Relaxed structures from a DFT study of interstitial C near the interface of SiO2 on Si3N4

They can include metastable forms and reference structures, such as a clean host or a free molecule. Learned potentials proposed many of the starting structures, and made any amorphous part.

A periodic cell (CH22N162O150Si194), relaxed in HSE06:
529
Lattice="11.3 11.3 0 -11.3 11.3 0 0.0291 0.0511 25.4063" pbc="T T T"
O -5.024 10.173 0.125
Si -4.46 8.655 0.226
O 6.342 10.162 0.176
Si 6.82 8.62 0.291
Si -8.108 9.726 0.311
Si 3.19 9.778 0.299
O -0.993 10.696 0.335
N 1.744 17.723 0.336
O -2.294 5.903 0.362
N 1.76 6.505 0.367
N -0.615 7.923 0.435
O 10.401 10.531 0.361
Si -1.669 14.945 0.376
N -0.634 19.096 0.427
O -2.1 16.796 0.472
Si -1.696 2.26 0.71
O -0.136 14.629 0.669
N -7.135 8.371 0.817
N 4.168 8.441 0.846
N 1.644 9.314 0.84
O 4.975 17.23 0.772
N 1.636 20.545 0.863
O -0.244 2.953 0.954
O 4.836 6.033 0.985
Si 0.991 13.432 0.954
Si 1.111 2.01 1.065
N -7.553 11.153 1.077
N 3.775 11.186 1.067
Si 6.097 16.106 1.071
N -3.023 3.11 1.305
Si 5.499 10.932 1.29
Si -5.793 10.985 1.258
Si 3.433 15.098 1.305
Si -5.365 16.205 1.326
Si 3.393 3.834 1.385
Si -1.319 6.657 1.408
N -2.829 14.34 1.4
N -5.067 12.455 1.517
Si -1.262 17.909 1.512
N 6.251 12.358 1.633
O 2.438 13.842 1.581
O 2.503 2.526 1.702
N 5.052 14.811 1.704
N -4.686 7.986 1.809
N 9.233 12.181 1.843
N 6.595 7.972 1.881
Si 10.573 11.118 1.904
Si -0.915 11.174 1.927
N -6.315 14.882 1.874
N -0.135 5.54 2.005
Si 1.476 6.171 1.988
Si 1.552 17.434 1.983
N 0.366 12.404 2.142
Si -3.471 12.814 2.076
Si 7.751 12.919 2.097
N -0.076 16.845 2.106
N 0.635 0.87 2.214
N 2.724 16.25 2.334
N 2.621 4.97 2.364
N -4.225 5.3 2.422
Si -6.265 8.463 2.364
Si 4.996 8.459 2.416
N -2.42 11.639 2.393
Si 1.27 9.238 2.543
N -4.207 16.594 2.525
Si 1.295 20.502 2.571
Si -5.777 13.47 2.724
Si 5.492 13.482 2.723
Si -3.296 3.92 2.809
N -0.305 9.829 2.818
N -6.088 10.106 2.771
N 5.179 10.1 2.812
Si -3.931 6.945 2.94
N -2.181 7.123 2.893
Si -7.549 11.041 2.871
Si 3.728 11.071 2.863
Si -3.278 15.167 2.871
N -2.174 18.412 2.933
N -0.332 21.063 2.865
Si -3.931 18.245 3.021
H -1.037 20.346 2.988
N 1.458 7.586 3.082
H -1.027 9.171 3.078
N 1.484 18.855 3.078
N -4.236 13.844 3.396
N 7.043 13.874 3.422
Si -0.354 4.636 3.452
H 3.571 6.957 3.517
N -8.924 10.195 3.499
N 2.344 10.252 3.461
H 3.58 18.298 3.474
N -7 12.576 3.631
N 4.26 12.61 3.613
Si -0.323 15.964 3.56
N -1.838 3.86 3.74
N -6.9 7.542 3.684
N 4.376 7.526 3.727
Si 0.681 1.697 3.829
N 0.829 3.431 3.759
H -1.646 12.51 3.796
Si 0.596 13.059 3.806
N 0.866 14.775 3.773
N -1.82 15.225 3.784
Si 2.323 4.256 3.883
Si 2.377 15.562 3.855
H -1.588 1.901 4.127
N -0.863 1.276 4.443
Si -1.67 6.736 4.522
N -0.906 12.665 4.502
N -0.162 6.017 4.635
N -4.492 7.395 4.57
N 6.801 7.405 4.625
Si -1.67 18.022 4.597
Si 1.316 6.946 4.729
N 2.413 16.997 4.722
N -0.147 17.348 4.711
Si 1.343 18.249 4.737
N 2.388 5.691 4.751
N -9.355 12.449 4.888
N 1.892 12.477 4.855
N 3.387 3.537 5.009
N 3.414 14.845 5.002
N -2.885 5.569 5.106
Si -9.416 10.725 5.09
Si 1.849 10.751 5.064
Si -7.789 13.172 5.096
Si 3.465 13.18 5.09
Si -6.071 7.231 5.151
Si 5.214 7.228 5.194
H -3.881 13.741 5.208
H 7.403 13.777 5.204
N -2.881 16.872 5.18
Si -2.289 4.04 5.46
Si -2.285 15.318 5.488
N 0.306 10.401 5.673
N 0.316 21.718 5.67
N -2.053 7.791 5.84
Si -1.029 11.623 5.784
Si 10.268 11.611 5.782
Si -3.533 6.865 5.912
N -2.067 19.102 5.874
Si 3.288 5.002 5.971
N 4.849 5.677 6.033
N -3.27 14.028 5.981
N 8.055 14.02 5.96
Si 3.296 16.31 5.958
N 4.854 16.986 6.01
Si -3.542 18.168 5.969
N 1.83 7.711 6.225
N -8.237 10.155 6.231
N 3.047 10.157 6.194
N 1.857 19.018 6.219
N -2.386 10.689 6.282
N 8.905 10.688 6.279
H -0.486 5.035 6.381
H -5.753 10.683 6.408
H 5.537 10.689 6.383
H -0.481 16.327 6.408
N -6.244 8.29 6.553
N 5.033 8.298 6.576
N -1.152 4.327 6.664
N -7.135 12.844 6.676
N 4.141 12.837 6.657
N -1.139 15.607 6.68
Si -7.949 8.54 6.801
Si 3.319 8.547 6.8
Si -2.017 9.093 6.892
Si 4.26 11.136 6.934
Si -2.026 20.402 6.918
Si -7.024 11.142 6.958
N -0.579 0.855 7.315
N -0.57 12.152 7.319
N 2.267 5.176 7.383
N -4.311 6.562 7.387
Si 0.344 10.633 7.373
N 2.265 16.48 7.365
Si 5.781 16.579 7.416
N -4.333 17.874 7.432
Si 0.346 21.945 7.376
Si 7.455 13.797 7.547
Si -5.532 16.58 7.45
Si -3.849 13.796 7.566
N 6.047 14.847 7.629
Si 1.814 6.798 7.748
N -3.617 9.167 7.737
N 7.665 9.179 7.749
Si -3.33 10.902 7.744
Si 7.959 10.911 7.743
N -5.255 14.854 7.673
Si 1.827 18.103 7.742
Si -4.981 8.142 7.844
Si 6.294 8.157 7.87
N -4.518 12.173 7.92
N 6.775 12.177 7.899
N -0.553 9.284 7.956
N -0.554 20.596 7.957
N -9.679 11.514 8.138
N 1.625 11.501 8.133
Si -6.638 13.849 8.086
Si 4.66 13.845 8.056
Si -1.061 3.802 8.249
N 0.572 3.162 8.272
N 3.145 7.703 8.33
N 0.579 14.453 8.284
Si -1.056 15.089 8.263
N 3.163 18.998 8.325
Si 0.52 1.498 8.41
Si 0.53 12.788 8.412
N -2.387 2.719 8.508
N -2.384 14.013 8.523
Si 1.946 4.066 8.635
Si 1.948 15.368 8.62
N -7.094 10.845 8.686
N 4.205 10.836 8.664
N 4.895 16.843 8.834
N 4.872 5.55 8.86
N -8.048 14.385 8.881
N 3.256 14.389 8.856
N 0.579 18.256 8.938
N 0.573 6.95 8.951
N -2.435 11.165 9.186
N 8.853 11.177 9.182
Si -5.648 11.67 9.23
Si 5.645 11.666 9.212
Si 0.234 8.607 9.303
Si 0.236 19.91 9.298
Si 4.275 7.027 9.447
Si -8.712 10.972 9.422
Si 2.591 10.965 9.417
Si 4.298 18.316 9.429
N -5.685 8.146 9.455
N 5.59 8.16 9.477
N -1.084 4.855 9.601
Si -1.895 12.753 9.589
Si 9.398 12.765 9.585
N -1.08 16.159 9.601
H -6.057 16.293 9.619
H 5.26 16.276 9.59
N -6.22 13.155 9.704
N 5.08 13.155 9.675
N 1.692 9.547 9.863
N 1.689 20.851 9.857
N -0.221 1.263 9.969
N -0.212 12.552 9.971
H -1.936 4.843 10.141
N 1.705 4.828 10.171
Si 0.243 5.738 10.211
H -1.924 16.139 10.151
N 1.711 16.135 10.155
Si 0.249 17.043 10.2
N -4.844 10.65 10.294
N 6.444 10.66 10.298
Si -7.743 13.595 10.412
Si 3.559 13.597 10.386
Si -3.258 11.176 10.673
Si 8.032 11.188 10.673
N -8.898 12.292 10.662
N 2.412 12.29 10.651
Si -5.431 9.136 10.831
N -0.384 8.684 10.899
Si 5.856 9.147 10.853
N -0.39 19.982 10.891
N 3.86 6.491 11.041
H -2.492 7.049 11.047
N -2.86 12.868 10.991
N 8.438 12.879 10.989
N 3.865 17.79 11.018
H -2.493 18.338 11.037
Si 2.933 16.321 11.336
Si 0.654 0.85 11.363
Si 2.928 5.017 11.353
Si 0.662 12.138 11.363
Si 1.19 9.201 11.464
Si 1.183 20.507 11.457
N -7.623 14.772 11.709
N 3.698 14.783 11.67
N -0.129 6.249 11.848
Si -1.314 7.542 11.773
N -0.124 17.552 11.838
Si -1.318 18.836 11.764
O -4.253 8.733 11.908
O 7.049 8.735 11.911
N -6.826 9.168 11.897
N 4.47 9.168 11.934
N -2.592 10.735 12.218
N 8.708 10.745 12.213
Si -7.525 7.629 12.298
Si 3.772 7.627 12.329
N -10.339 10.669 12.269
N 0.986 10.665 12.278
N 2.044 8.001 12.402
N 2.05 19.31 12.389
Si -2.208 12.44 12.491
Si 9.098 12.451 12.486
N -0.502 1.579 12.591
N -0.51 12.85 12.589
O 2.237 5.406 12.783
O 2.241 16.712 12.769
Si 1.16 6.606 12.938
O -5.676 16.032 12.927
O 5.668 16.04 12.86
Si 1.165 17.914 12.925
Si -3.856 9.92 12.989
Si 7.455 9.917 12.993
N -5.199 11.049 13.029
N 6.104 11.035 13.042
Si -6.75 14.824 13.244
Si 4.602 14.827 13.181
N -1.662 8.173 13.324
Si -6.678 10.231 13.297
Si 4.622 10.23 13.336
N -1.681 19.465 13.312
H -1.109 9.002 13.51
O -8.016 11.124 13.506
O 5.48 13.532 13.511
H -1.114 20.283 13.508
O 3.279 11.12 13.556
O -5.855 13.538 13.585
N -6.616 7.03 13.716
O -3.226 12.896 13.699
O 8.078 12.9 13.689
N 4.678 7.04 13.758
Si -9.575 10.742 13.786
Si 1.717 10.719 13.813
Si -5.248 5.955 13.858
O -3.809 6.755 13.857
Si 6.539 12.424 13.946
Si -5.27 17.249 13.914
O -3.823 18.042 13.902
Si -4.772 12.426 13.958
O 1.38 14.203 14
Si 0.134 1.871 14.127
Si 0.175 13.144 14.097
O 1.208 3.066 14.185
O 0.864 6.863 14.524
Si -2.865 7.937 14.512
O 0.844 18.194 14.501
Si -2.864 19.233 14.522
O 3.621 3.722 14.604
N -3.72 9.427 14.639
N 7.595 9.431 14.645
O -10.356 11.857 14.616
O 3.701 15.009 14.556
O 1.573 9.389 14.683
O 0.87 11.786 14.653
O 1.555 20.725 14.672
N -6.444 9.516 14.868
N 4.872 9.526 14.915
O -1.019 2.153 15.2
Si -6.76 7.884 15.21
O -0.882 13.632 15.192
O -5.048 5.136 15.253
Si 4.552 7.894 15.256
Si 2.332 14.514 15.285
O -5.079 16.438 15.317
Si 2.268 3.273 15.406
Si 1.56 19.319 15.444
Si 1.571 7.991 15.469
O -4.908 11.803 15.467
O 6.4 11.823 15.464
Si -5.016 10.162 15.607
Si 6.315 10.18 15.624
O 3.087 7.592 15.847
O 3.073 18.894 15.798
O -2.172 7.742 15.956
O -2.143 19.054 15.955
O 2.462 13.149 16.209
O -8.835 13.16 16.231
O 1.541 15.637 16.182
O -5.644 7.355 16.288
O 5.675 7.369 16.334
O 1.544 4.332 16.452
Si -4.937 5.926 16.653
Si -4.913 17.241 16.706
Si -1.024 1.96 16.796
O -0.776 5.761 16.805
Si -0.962 13.376 16.781
O -0.713 17.103 16.82
O 0.863 8.217 16.893
O 0.869 19.545 16.878
O -2.494 12.991 17.032
Si -1.981 6.751 17.214
O -5.173 9.903 17.211
O 6.224 9.934 17.235
O 8.804 12.771 17.169
Si -1.939 18.072 17.22
O 0.136 0.955 17.266
O -3.456 6.058 17.299
O 0.127 12.293 17.266
Si 0.362 15.98 17.259
O -3.407 17.363 17.3
Si 0.225 4.635 17.39
Si -9.56 12.193 17.365
Si 1.735 12.192 17.362
O -0.713 3.341 17.535
O -9.289 10.574 17.485
O 1.976 10.565 17.495
O -0.572 14.71 17.576
O 5.502 16.352 17.657
O -5.738 16.399 17.768
Si 1.254 9.229 18.111
Si 1.274 20.548 18.099
Si -3.272 13.051 18.434
O -6.556 14.085 18.424
O 4.752 14.058 18.387
O -4.408 11.959 18.531
Si 8.024 13.036 18.547
O -1.612 7.447 18.643
Si -5.435 10.748 18.573
Si 5.891 10.721 18.616
O -3.958 14.504 18.649
O 7.342 14.504 18.553
O 1.078 16.412 18.625
O 4.434 11.409 18.73
O 6.885 11.955 18.731
O -8.986 12.874 18.72
O 2.347 12.853 18.716
Si 5.876 15.183 18.689
O -1.59 18.781 18.651
O -0.172 9.636 18.765
O -6.871 11.46 18.774
Si -5.423 15.189 18.772
O -0.15 20.958 18.768
O 0.604 5.065 18.886
Si -7.431 12.933 19.149
Si 3.911 12.893 19.129
O 2.151 8.384 19.199
O 2.2 19.723 19.169
O -2.153 12.607 19.501
Si -1.288 8.762 19.551
Si -1.276 20.1 19.561
O 9.088 12.751 19.721
O -2.705 9.495 19.769
O 8.596 9.51 19.814
O -5.217 9.84 19.901
O 6.077 9.783 19.934
O 5.866 15.968 20.094
O 3.889 6.536 20.209
O -5.492 15.911 20.209
Si 1.072 16.214 20.221
O 3.945 17.88 20.197
Si 2.603 18.775 20.439
Si 0.75 4.947 20.487
Si 2.551 7.438 20.473
O 2.179 15.111 20.611
O 1.846 3.783 20.727
O 4.083 13.303 20.686
O -7.372 13.38 20.699
O -0.364 15.639 20.736
Si -3.892 9.823 20.832
O 1.43 17.695 20.794
O 1.355 6.408 20.901
Si 7.396 9.794 20.879
Si 4.97 16.924 21.037
Si 4.871 5.582 21.095
O -0.68 8.623 21.064
Si -2.212 12.173 21.052
O -0.67 19.996 21.076
O -0.638 4.533 21.277
Si 8.983 12.255 21.256
O -3.566 11.329 21.402
Si 3.135 3.22 21.521
O -0.987 11.23 21.466
O 7.684 11.281 21.506
Si 3.38 14.504 21.511
O 10.241 11.319 21.641
O 2.934 8.393 21.736
O -2.084 13.631 21.74
O 2.884 19.731 21.724
O -5.416 6.57 21.935
Si -0.872 14.69 21.947
O 4.009 4.514 21.958
O 5.809 6.486 22.035
O -4.008 8.756 22.038
O 8.969 13.681 22.03
O 4.229 15.809 21.953
O 7.267 8.672 22.058
Si -0.416 9.866 22.108
Si -0.466 21.212 22.162
O 1.16 10.194 22.305
Si -1.268 3.547 22.449
O 1.107 21.525 22.39
O 0.343 13.82 22.532
O -8.646 13.763 22.838
Si -4.465 7.439 22.892
Si 6.766 7.398 22.944
O 2.916 13.787 22.865
O -0.025 2.689 23
Si 2.218 9.163 22.954
Si 2.178 20.464 22.97
O -1.414 15.684 23.092
O -3.195 6.521 23.306
O -3.268 17.762 23.449
O -1.116 9.495 23.506
O -1.197 20.716 23.518
Si 1.528 14.189 23.552
Si 1.391 2.939 23.693
O -2.001 4.332 23.665
H -2.879 14.28 23.716
O 1.494 15.87 23.657
O 1.44 4.615 23.78
O 1.285 8.125 23.784
O 1.248 19.408 23.791
O 3.643 17.849 24.005
O 3.662 6.531 24.062
O -8.103 9.798 24.065
O 3.227 9.822 24.052
C -2.291 15.13 24.057
Si -2.976 5.373 24.439
N -5.226 7.807 24.38
N 6.045 7.779 24.451
Si 2.505 5.508 24.629
Si -3.235 16.608 24.562
Si 2.518 16.781 24.553
H 9.516 13.126 24.743
O 1.357 13.179 24.808
O 1.47 1.88 24.916
O -4.387 4.774 25.018
Si -6.621 7.175 25.128
Si -1.39 9.331 25.093
Si -1.398 20.514 25.102
O 3.331 4.251 25.242
Si 4.628 7.195 25.212
O -2.902 8.866 25.249
O 3.339 15.534 25.17
O -4.606 16.182 25.26
Si 1.038 8.022 25.375
O 8.4 8.744 25.358
Si 1.042 19.253 25.381
